compound & space group & method & E$_{f}$ [eV atom⁻¹] \\
\hline
KSrRhH$_{6}$ & F$\bar{4}$3m, cubic & r²SCAN+D3(BJ)-ATM & -0.59 \\